- monoclinic C17H16N4 in Pc: r2SCAN+rVV10 electron mass (at 3° from c) 3.6 m_e, electron mass (at 3° from the normal to the bc plane) 5.8 m_e
- orthorhombic Ho2UO6 in Immm: r²SCAN hole mass (along a) 1.0 m_e, hole mass (along b) 1.7 m_e, hole mass (along c) 2.0 m_e
- orthorhombic BaB2Se4 in Cccm: r2SCAN+rVV10 bulk over shear modulus 2.01, longitudinal sound speed 3.74 km/s, transverse sound speed 2.04 km/s, mean sound speed 2.28 km/s, Debye temperature 234 K, minimum lattice thermal conductivity 0.52 W/(m K)
- Mg8Ga2Sn in C2/m: r²SCAN (remark: metallic, and in good metals electrons carry most of the heat) bulk over shear modulus 2.21, longitudinal sound speed 4.73 km/s, transverse sound speed 2.51 km/s, mean sound speed 2.81 km/s, Debye temperature 302 K, minimum lattice thermal conductivity 0.71 W/(m K)
- rhombohedral Sc4Rh2Ga in R-3m: r²SCAN plasma frequency 2.96 eV, rms Fermi velocity 3.38 ×10⁵ m/s, resistivity times mean free path 19.8 ×10⁻¹⁶ Ω m², lowest plasma frequency 2.79 eV, highest plasma frequency 3.26 eV, resistivity times mean free path along best axis 15.9 ×10⁻¹⁶ Ω m²
- SrPtIn5 in P4/mmm: r²SCAN bulk modulus 58 GPa
- tetragonal SrAu2Si2 in I4/mmm: r²SCAN mean interband ε2 from 800 to 2500 nm 17
- orthorhombic NaBaFe4As4 in Cmmm: r²SCAN mean Bader charge (Na) 0.86 e, mean Bader charge (Ba) 1.35 e, mean Bader charge (Fe) 0.53 e, mean Bader charge (As) -1.08 e
- tetragonal NiCu2Al4 in I4/mmm: r²SCAN formation energy -0.3 eV per atom
- Li4BeI6 in Cc: r2SCAN+rVV10 field gradient Vzz (Be) 0.022 ×10²¹ V/m², field gradient's asymmetry (Be) 0.49, quadrupole coupling size (Be) 0.028 MHz, highest NQR line (Be) 0.015 MHz
- K3Sc2MoO6 in C2/m: r2SCAN+U electrons per atom (filled shells, K 3p) 5.9, band centre from the valence band top (filled shells, K 3p) -13.77 eV, electrons per atom (filled shells, Sc 3d) 1.2, band centre from the valence band top (filled shells, Sc 3d) -3.48 eV, electrons per atom (filled shells, Mo 4d) 4.1, band centre from the valence band top (filled shells, Mo 4d) -2.55 eV
- monoclinic MgMnF5 in P2_1/c: HSE06 calculated band gap 4.2 eV
- orthorhombic Ba3Mg3Sn8 in Immm: r²SCAN formation energy -0.4 eV per atom
- Tl2CS3 in C2/c: r2SCAN+rVV10 elastic constant (C46) 1.7 GPa
- orthorhombic SrZrTe4 in Cmcm: r2SCAN+rVV10 interband ε2 (3 eV) 6.6, interband ε2 (5 eV) 8.4
- C20H20N4 in P-1: r2SCAN+rVV10 nearest neighbours (C–H) 1.08 Å, nearest neighbours (C–N) 1.16 Å, nearest neighbours (C–C) 1.38 Å
- orthorhombic NiPd3 in Cmcm: r²SCAN mean Bader basin volume (Ni) 11.2 Å³
- triclinic Bi6O5F8 in P1: r²SCAN electron density of states mass 0.77 m_e, effective density of conduction states at 300 K 1.7e+19 per cm³, distance to the next conduction band 0.69 eV, hole mass 14 m_e, hole density of states mass 12 m_e, effective density of valence states at 300 K 1e+21 per cm³
- tetragonal Sc5FeCu4 in P4/mmm: r²SCAN unscreened plasma energy of free electrons 4.80 eV, least unscreened plasma energy over polarisations 4.01 eV, lowest plasmon 13.12 eV, plasmonic quality −ε1/ε2 at 633 nm 0.24, sunlight absorbed by an opaque piece 41 %, daylight through a 10 nm film 47 %
- monoclinic BaYbFe4O7 in P2_1: r2SCAN+U site moments (Yb) 0.79 μB
- tetragonal LaGaAl3 in I4mm: r²SCAN unscreened plasma energy of free electrons 5.09 eV, least unscreened plasma energy over polarisations 4.75 eV, lowest plasmon 13.58 eV, plasmonic quality −ε1/ε2 at 633 nm 0.17, sunlight absorbed by an opaque piece 36 %, daylight through a 10 nm film 19 %
- cubic Zn3P2 in Ia-3: HSE06 calculated least direct gap 1.12 eV, calculated band gap with spin-orbit coupling 1.11 eV [lab value: Zn3P2 (P42/nmc): band gap = 1.5 eV; Zn3P2 (tetragonal, P42/nmc): band gap = 1.5 eV (direct)]
- trigonal CsPbYBr6 in P312: r2SCAN+rVV10 electrons per atom (filled shells, Br 4p) 5.5, band centre from the valence band top (filled shells, Br 4p) -1.46 eV
- tetragonal VGaAsO in P4/nmm: r²SCAN field gradient Vzz (O) -4.32 ×10²¹ V/m², field gradient's asymmetry (O) 0.00, quadrupole coupling size (O) 2.67 MHz, highest NQR line (O) 0.802 MHz